cubic Ti2C(100) on a tetragonal CaHCl(001) substrate
functional: r2SCAN+rVV10
closest atomic contact across the interface: 2.66 Å
interface dipole: 0.73 eV

L12 NbIr3(111) on a TiO2(101) [P4_2/mnm] substrate
functional: r2SCAN+rVV10
closest atomic contact across the interface: 1.95 Å
interface dipole: 0.32 eV

hexagonal LiPd(10-10) on a tetragonal Cu2ZnSiTe4(001) substrate
functional: r2SCAN+rVV10
closest atomic contact across the interface: 2.59 Å
interface dipole: -0.42 eV

hexagonal PtSb(10-11) on a monoclinic ZrS3(001) substrate
functional: r2SCAN+rVV10
closest atomic contact across the interface: 2.30 Å
interface dipole: 0.17 eV

Fm-3m Co2MnSn(110) on P4mm BaTiO3(100)
functional: r2SCAN+rVV10
closest atomic contact across the interface: 2.01 Å
interface dipole: 0.27 eV

hexagonal TaB2(0001) on an orthorhombic BaSiN2(010) substrate
functional: r2SCAN+rVV10
closest atomic contact across the interface: 3.15 Å
interface dipole: 4.27 eV

orthorhombic NiGe(101) on a TiO2(101) [I4_1/amd] substrate
functional: r2SCAN+rVV10
closest atomic contact across the interface: 1.88 Å
interface dipole: -0.46 eV

cubic ScAs(100) on a tetragonal AgInSe2(103) substrate
functional: r2SCAN+rVV10
closest atomic contact across the interface: 2.44 Å
interface dipole: -1.38 eV

cubic Fe(110) on a cubic La2O3(110) substrate
functional: r2SCAN+rVV10
closest atomic contact across the interface: 2.00 Å
interface dipole: 3.57 eV

Pnma IrSi(101) on Pnma SnS(100)
functional: r2SCAN+rVV10
closest atomic contact across the interface: 2.28 Å
interface dipole: 1.02 eV

tetragonal FePd(001) on a SiO2(100) [P4_12_12] substrate
functional: r2SCAN+rVV10
closest atomic contact across the interface: 1.94 Å

hexagonal Nb2GaC(0001) on a wurtzite-stannite Cu2MgSiSe4(110) substrate
functional: r2SCAN+rVV10
closest atomic contact across the interface: 2.56 Å
interface dipole: 0.52 eV

Cmcm BaCu4S3(010) on Fd-3m Si(111)
functional: r2SCAN+rVV10
closest atomic contact across the interface: 3.29 Å

cubic LaSn3(110) on a cubic InP(110) substrate
functional: r2SCAN+rVV10
closest atomic contact across the interface: 2.83 Å
interface dipole: -1.36 eV

tetragonal Ni3P(110) on a cubic SiGe(110) substrate
functional: r2SCAN+rVV10
closest atomic contact across the interface: 2.22 Å
interface dipole: -0.03 eV

hexagonal La(0001) on a cubic BAs(110) substrate
functional: r2SCAN+rVV10
closest atomic contact across the interface: 2.49 Å
interface dipole: -1.75 eV

Fd-3m TiW(110) [bcc (110)] on P-4m2 CdZnTe2(100) [zincblende (110)]
functional: r2SCAN+rVV10
closest atomic contact across the interface: 2.58 Å
interface dipole: 0.73 eV

Pmmn Cu3Sn(100) on Cmc21 Mg2PN3(100)
functional: r2SCAN+rVV10
closest atomic contact across the interface: 2.03 Å
interface dipole: 2.41 eV

fcc Ni(111) on an orthorhombic GeS(100) substrate
functional: r2SCAN+rVV10
closest atomic contact across the interface: 2.29 Å
interface dipole: 0.82 eV

δ-NbN(100) on a hexagonal Si3N4(10-10) substrate
functional: r2SCAN+rVV10
closest atomic contact across the interface: 1.75 Å
interface dipole: -2.82 eV

TaN(10-11) [P-6m2] on a trigonal Ag2BaS2(0001) substrate
functional: r2SCAN+rVV10
closest atomic contact across the interface: 2.58 Å
interface dipole: 0.93 eV

L10 MnPt(101) on a rhombohedral MoS2(0001) substrate
functional: r2SCAN+rVV10
closest atomic contact across the interface: 2.43 Å
interface dipole: 0.09 eV

Fm-3m Ni(111) on Fm-3m NiO(100)
functional: r2SCAN+rVV10
closest atomic contact across the interface: 2.06 Å
interface dipole: 1.10 eV

rhombohedral HgIn(11-20) on a hexagonal SrCuAs(10-10) substrate
functional: r2SCAN+rVV10
closest atomic contact across the interface: 2.66 Å
interface dipole: 0.49 eV

tetragonal CuAl2(101) on a monoclinic MgWO4(010) substrate
functional: r2SCAN+rVV10
closest atomic contact across the interface: 1.81 Å
interface dipole: 1.20 eV

orthorhombic Cr3C2(001) on a cubic C(100) substrate
functional: r2SCAN+rVV10
closest atomic contact across the interface: 1.49 Å

fcc Au(111) on an orthorhombic YF3(010) substrate
functional: r2SCAN+rVV10
closest atomic contact across the interface: 2.68 Å
interface dipole: 0.40 eV

bcc Ta(110) on a tetragonal BaTe3(100) substrate
functional: r2SCAN+rVV10
closest atomic contact across the interface: 2.72 Å
interface dipole: -0.45 eV

Cmcm ZrGe2(010) on Pnma Sb2Se3(100)
functional: r2SCAN+rVV10
closest atomic contact across the interface: 2.66 Å
interface dipole: -1.16 eV

hexagonal Cr2AlC(0001) on a tetragonal KAlF4(001) substrate
functional: r2SCAN+rVV10
closest atomic contact across the interface: 3.66 Å
interface dipole: 0.50 eV

cubic TiC(100) on a tetragonal La2O2Te(103) substrate
functional: r2SCAN+rVV10
closest atomic contact across the interface: 2.00 Å
interface dipole: 0.84 eV

cubic YPd3(110) on a trigonal SiO2(01-11) substrate
functional: r2SCAN+rVV10
closest atomic contact across the interface: 2.17 Å